crystal & symmetry & system & functional & remark & surface energy [J m⁻²] \\
\hline
MgK₂GeS₄ & I4̄2m, tetragonal & (100) surface, 3.8 Å slab & SevenNet-l3i5 (machine-learned potential) & - & 0.19 \\
Na2TaVSe4 & P-6m2 & (11-20) surface, 5.2 Å film & r2SCAN meta-GGA & - & 0.67 \\
Mg4Pt2Ag & R-3m & (10-11) surface, 11.5 Å film & PET-MAD-S 1.6 (machine-learned potential) & - & 1.28 \\
ScHfGe4 & Amm2 & (010) surface, 7.6 Å film & HSE06 hybrid DFT & doubtful: it includes the strain energy of another functional's geometry & 1.68 \\
PtY₃ & Pnma, orthorhombic & (001) surface, 6.4 Å slab & DFT (PBEsol) & - & 1.23 \\
Ru₃Cr & P6₃/mmc, hexagonal & (0001) surface, 6.3 Å slab & r2SCAN meta-GGA & doubtful & 2.25 \\
lanthanum sulfofluoride & P6̄m2, hexagonal & (112̄0) surface, 4.1 Å slab & DFT-LDA & doubtful: it includes the strain energy of another functional's geometry & 0.75 \\
Ga₂In₂N₃As & P3m1, trigonal & (112̄0) surface, 7.1 Å slab & DFT (PBEsol) & - & 0.76 \\